anatase cell of 8 TiO2 units with 1 of its titanium atoms replaced by tellurium, stress-free, space group P-42m, the ideal anatase cell's axes a ≤ b, single domain at 0 K and fixed strain by DFT (LDA) (remark: the same calculation in r2SCAN+rVV10 missed its lab check; functionals disagree on whether it's polar; the gap is narrow, which makes responses unsure) => lowest eigenvalue of ε(0) 37.1, second-largest eigenvalue of the total (electronic + ionic) dielectric tensor 96.5, static relative permittivity εr (maximum principal value) 96.5
anatase TiO2 with 5 Ge for Ti in 8 formula units, one quasi-random cell, stress-free, space group P2, the ideal anatase cell's axes a ≤ b, single domain at 0 K and fixed strain by DFT (LDA) (remark: the same calculation in r2SCAN+rVV10 missed its lab check) => lowest eigenvalue of ε(0) 12.8, second-largest eigenvalue of the total (electronic + ionic) dielectric tensor 17.4, static relative permittivity εr (maximum principal value) 18.9
perovskite phase of SrSnO3, epitaxial (001) film, in-plane biaxial strain of 0%, orthorhombic Pnma, pseudocubic a ≤ b, monodomain, 0 K, strain held fixed by DFT (LDA) (remark: not checked against measurements) => lowest eigenvalue of ε(0) 14.9, second-largest eigenvalue of the total (electronic + ionic) dielectric tensor 16.4, static relative permittivity εr (maximum principal value) 17.0
perovskite SrTiO3 with 4 Sr replaced by Ba in a supercell of 8 formula units, one quasi-random cell, (111) film at +2% biaxial strain, space group Cc, pseudocubic axes a ≤ b ≤ c, single domain at 0 K and fixed strain by DFT-PBEsol (remark: the same calculation in r2SCAN+rVV10 missed its lab check; for one orientation of the dopants; the cell is polar, so this may be a frozen ferroelectric's response; omits the quantum motion that keeps real SrTiO3 non-polar) => lowest eigenvalue of ε(0) 35.6, second-largest eigenvalue of the total (electronic + ionic) dielectric tensor 60.6, static relative permittivity εr (maximum principal value) 88.9